Computed values

Formula & Symmetry & System & Method & Remark & Result & lab value \\
\hline
Hg2PBr & R3m & +1.5% equibiaxial strain in (0001) & PBE+D3(BJ) & - & density of states within about 0.2 eV of the Fermi level 0.122 states/eV per atom; energy relative to the unstrained cell 3.601 meV/atom; mean in-plane stress, positive in tension 1.266 GPa & - \\
niobium(V) fluoride & I4/m & - & r²SCAN+rVV10 & - & computed band gap 4.86 eV & - \\
Cr4MgS8 & R3m & - & r²SCAN & - & net moment 0.77 μB per atom & - \\
ordered In0.25Ga0.25Al0.5Sb & Pm & - & PET-OMAD-S (machine-learned potential) & - & elastic Debye temperature 245.5 K & - \\
AlTi4C2Sb & P-6m2 & - & PBE & doubtful: it includes the strain energy of another functional's geometry & energy of formation -0.71 eV per atom & - \\
AlCl3 & - & sheet & PBEsol & - & electron affinity 2.39 eV & - \\
cubic CsTlCl3 & Fm-3m & +1.5% uniaxial strain along [111] & PBEsol+D3 & - & computed band gap 0.37 eV & unstrained CsTlCl3 (perovskite): optical gap = 2.5 eV (approximate) \\
L12 Pd3Pt & Pm-3m & - & EAM (force field) & - & shear modulus (Hill average) 60.22 GPa; Young's modulus (Hill average) 166.7 GPa; elastic constant C11 289.4 GPa; elastic constant C12 215.3 GPa; elastic constant C44 83.38 GPa; Poisson's ratio (Hill average) 0.384 & - \\